{"formula": "ordered Mg₀.₅Zn₀.₅Se(010)", "sg": "No. 26", "case": "21.3 Å thick layer", "xc": "PBEsol+D3", "ionization energy [eV]": 5.86}
{"formula": "K2NaScF6", "case": "(100) film, about 12 Å thick, with Br for the outermost F", "xc": "r²SCAN", "ionization energy [eV]": 7.57}
{"formula": "ordered In₀.₂Ga₀.₈As₀.₆Sb₀.₄(112̄0)", "sg": "No. 160", "case": "4.2 Å thick layer", "xc": "r²SCAN", "ionization energy [eV]": 5.27}
{"formula": "Gd2ZrO5", "sg": "Cmcm", "case": "(001) surface, 5.4 Å film", "xc": "r2SCAN+SOC", "ionization energy [eV]": 4.06}
{"formula": "Ba2SiO4", "sg": "P21/m", "case": "(010) surface, 14.2 Å film", "xc": "DFT-LDA", "ionization energy [eV]": 5.58}
{"formula": "Cs₂Pd₃S₄(110)", "sg": "No. 69", "case": "5.4 Å thick layer", "xc": "r²SCAN", "ionization energy [eV]": 3.34}
{"formula": "SiSe2", "sg": "P-4m2", "case": "sheet, 2 layers", "xc": "DFT-LDA", "ionization energy [eV]": 4.61}
{"formula": "monoclinic wolframite-type CuWO₄(010)", "case": "11.0 Å thick layer", "xc": "r²SCAN", "remark": "not the ground state", "ionization energy [eV]": 7.67}
{"formula": "CsHO", "sg": "Pnma", "case": "(100) surface, 6.6 Å film", "xc": "HISS+SOC", "ionization energy [eV]": 5.06}
{"formula": "NpCl₄(110)", "sg": "No. 141", "case": "14.5 Å thick layer", "xc": "r²SCAN", "ionization energy [eV]": 7.58}
{"formula": "La₃AuS₆(110)", "sg": "No. 2", "case": "7.1 Å thick layer", "xc": "PBEsol+D3", "ionization energy [eV]": 5.20}
{"formula": "WSi₂C₃(100)", "sg": "No. 119", "case": "6.2 Å thick layer", "xc": "HSE", "ionization energy [eV]": 5.36}
{"formula": "Cd₂HgSSe₂(100)", "sg": "No. 119", "case": "8.5 Å thick layer", "xc": "DFT-LDA", "ionization energy [eV]": 5.76}
{"formula": "YAgSe₂(001)", "sg": "No. 113", "case": "8.6 Å thick layer", "xc": "HSE", "ionization energy [eV]": 6.10}
{"formula": "GaGeSe", "sg": "No. 166", "case": "sheet, 1L", "xc": "r2SCAN+rVV10", "ionization energy [eV]": 5.16}
{"formula": "PtTe(101)", "sg": "No. 131", "case": "13.6 Å thick layer", "xc": "r2SCAN+SOC", "ionization energy [eV]": 4.90}